* Al$_4$Ba$_6$Mg$_{19}$ (space group R3m, No. 160): r2SCAN (remark: the magnetic order is undecided) maximum on-site magnetic moment 0.03 Bohr magnetons, μ_0M_s 0.01 T, magnitude of the spin polarisation P at the Fermi energy 1 %
* GeLiNiSc(331) surface (space group F$\bar{4}$3m, No. 216), spin polarization neglected: r²SCAN+rVV10 (remark: may be polar) specific surface energy 1.56 J/m^2
* Sc2Ti12W4B4C17 (space group R-3m): r2SCAN theoretical band gap 0.00 eV
* Ca$_2$Ge$_7$O$_{16}$ (space group P$\bar{4}$b2, No. 117): HSE06 theoretical E$_g$^dir 5.09 eV [experimental value: optical gap = 5.5 eV (powder, diffuse reflectance)]
* BaH$_2$S$_4$(100) surface (space group P2$_1$, No. 4): r²SCAN+rVV10 ionisation energy I at the semilocal level 4.69 eV, semi-local DFT electron affinity (EA) 2.77 eV
* Cu$_4$LaY(311) surface (space group C2/m, No. 12): r2SCAN specific surface energy 1.08 J/m^2
* Cs2TlUCl6 (space group P21/c): HSE06 theoretical E$_g$^dir 2.78 eV, theoretical E$_{gap}$ with SO coupling 2.20 eV
* N$_3$TcZr(132) surface (space group Cmcm, No. 63): r2SCAN specific surface energy 1.10 J/m^2
* Na$_2$NiO$_3$ (space group Fddd, No. 70): r²SCAN+U net spin moment 0.00 μ_B/atom
* Au$_2$O$_{19}$Si$_9$ (space group Cmcm, No. 63): HSE06 net spin moment 0.00 μ_B/atom
* SbScSi$_5$Zr$_3$ (space group Cmcm, No. 63): r2SCAN theoretical band gap 0.00 eV
* Sr3Ta5O15 (space group P4/mbm), (100) surface: r2SCAN r2SCAN molecular adsorption energy of CH$_4$ -0.17 eV
* InKTe$_2$(100) surface (space group I4/mcm, No. 140): r²SCAN+rVV10 specific surface energy 0.31 J/m^2
* BeFe$_{10}$Si$_6$ (space group P$\bar{3}$1m, No. 162): r2SCAN atomic volume 11.0 Å³/atom
* Rb2AgFeF6 (space group Fm-3m): r²SCAN+U net spin moment 0.00 μ_B/atom
* TiAuHg2 (space group P4/nmm), (001) surface: r2SCAN WF 4.22 eV
* Al$_4$Au$_3$Pd$_3$Zn$_2$(02$\bar{1}$) surface (space group P1, No. 1): r2SCAN specific surface energy 1.11 J/m^2
* AuO$_{32}$Sr$_{16}$Zr$_7$ (space group P1, No. 1): r²SCAN0 (remark: the magnetic order is undecided) maximum on-site magnetic moment 0.52 Bohr magnetons, μ_0M_s 0.01 T
* HfPbS$_3$ (space group Pnma, No. 62): HSE06 theoretical band gap 1.69 eV
* zinc uranate(010) surface (space group P2$_1$/c, No. 14): r2SCAN specific surface energy 0.80 J/m^2
* As$_2$O$_{10}$Sr$_5$ (space group P2$_1$, No. 4): HSEsol theoretical E$_g$^dir 4.27 eV, calculated density 4.58 g/cc, ΔE vs. competing phases 72 meV atom⁻¹
* copper(I) vanadate (space group I$\bar{4}$2m, No. 121): r²SCAN+rVV10 formation energy from the elements -1.38 eV/atom
* GeIn$_3$O$_6$ (space group Cmc2$_1$, No. 36), neutral O vacancy: r2SCAN vacancy-induced change in total magnetic moment 0.00 Bohr magnetons
* ScRu3Al2 (space group Cmmm): r2SCAN atomic volume 14.3 Å³/atom